Calculated properties

compound, space group, case, theory, remark, spin-up minus spin-down p occupation in the atom's PAW sphere [electrons]
h-boron nitride, -, "oxygen dopant on a nitrogen site neighboring a nitrogen-on-boron antisite (O_{N}–N_{B}), at the measured lattice, charge 0, spin 1/2, about Cs symmetry, nucleus: N with 2 N at 1.39 Å, part of the defect and with the most spin", HSE06 hybrid DFT, -, 0.498
α-aluminum oxide, No. 167, "hydrogen at an interstitial site neighboring a zinc dopant on an aluminum site (Hᵢ–Zn_{Al}), charge +1, spin 1/2, about C1 symmetry, nucleus: O with 4 Al at 1.88 to 2.04 Å, 2.45 Å from the atom with the most spin", HSE06 hybrid DFT, -, 0.146
HfO2, Pca21, "N on O's site next to Sc on Hf's site, charge +1, spin 1/2, on the O site with 3 Hf at a mean 2.10 Å, about C1 symmetry, nucleus: N with 1 O at 1.39 Å, 1 Sc at 2.08 Å and 1 Hf at 2.19 Å, part of the defect and with the most spin", HSE06 hybrid DFT, the electron may be partly the host's own, 0.519
wurtzite gallium(III) nitride, No. 186, "iron dopant on a gallium site neighboring a cadmium dopant on a gallium site (Fe_{Ga}–Cd_{Ga}), charge 0, spin 2, about C1 symmetry, nucleus: N with 3 Ga at 1.95 to 1.97 Å and 1 Fe at 1.96 Å, 1.96 Å from the atom with the most spin", HSE06 hybrid DFT, -, 0.099
β-Ga2O3, C2/m, "Fe on Ga's site next to Li on Ga's site, charge -2, spin 5/2, on the Ga site with 6 O at a mean 2.00 Å and the Ga site with 6 O at a mean 2.00 Å, about C1 symmetry, nucleus: O with 3 Ga at 1.85 to 2.11 Å and 1 Fe at 2.08 Å, 2.08 Å from the atom with the most spin", HSE06 hybrid DFT, -, 0.062
wurtzite aluminum nitride, No. 186, "lithium dopant on an aluminum site neighboring a boron dopant on an aluminum site (Li_{Al}–B_{Al}), charge 0, spin 1, about C1 symmetry, nucleus: N with 1 B at 1.61 Å, 2 Al at 1.96 to 1.98 Å and 1 Li at 2.33 Å, with the most spin", HSE06 hybrid DFT, -, 0.507